Calculated properties

With r2SCAN, we obtain for HfZr4Cu (space group #123) a resistivity from phonons at 300 K (in the basal plane) of 59.29 μΩ cm, a resistivity from phonons at 300 K (along c) of 109.8 μΩ cm, an electron-phonon coupling constant λ of 0.927 and an electrons' mean free path at 300 K of 2.021 nm.
With r2SCAN, we obtain for Pt3Zn (space group #139) (on the lattice of Ir3Zn) a resistivity from phonons at 300 K (in the basal plane) of 27.96 μΩ cm, a resistivity from phonons at 300 K (along c) of 32.31 μΩ cm, an electron-phonon coupling constant λ of 0.576 and an electrons' mean free path at 300 K of 3.938 nm.
With r2SCAN, we obtain for MgWPd6 (space group #123) a resistivity from phonons at 300 K (in the basal plane) of 31.16 μΩ cm, a resistivity from phonons at 300 K (along c) of 73.63 μΩ cm, an electron-phonon coupling constant λ of 0.195 and an electrons' mean free path at 300 K of 11.28 nm.
Calculations on TiTa2Nb5 (space group #139) (on the lattice of TiTa2W5) with PBEsol yield a resistivity from phonons at 300 K (in the basal plane) of 19.07 μΩ cm, a resistivity from phonons at 300 K (along c) of 19.46 μΩ cm, an electron-phonon coupling constant λ of 1.085 and an electrons' mean free path at 300 K of 2.711 nm.
With r2SCAN, we obtain for BaPt2Ga2 (space group #139) a resistivity from phonons at 300 K (in the basal plane) of 18.72 μΩ cm, a resistivity from phonons at 300 K (along c) of 57.54 μΩ cm, an electron-phonon coupling constant λ of 0.594 and an electrons' mean free path at 300 K of 5.369 nm.
With r2SCAN, we obtain for Ir5Cu (space group P4/mmm) a resistivity from phonons at 300 K (in the basal plane) of 7.861 μΩ cm, a resistivity from phonons at 300 K (along c) of 10.77 μΩ cm, an electron-phonon coupling constant λ of 0.385 and an electrons' mean free path at 300 K of 6.976 nm.
With r2SCAN, we obtain for Ti3Au2Ga (space group P4/mmm) a resistivity from phonons at 300 K (in the basal plane) of 22.77 μΩ cm, a resistivity from phonons at 300 K (along c) of 54.09 μΩ cm, an electron-phonon coupling constant λ of 0.573 and an electrons' mean free path at 300 K of 3.569 nm.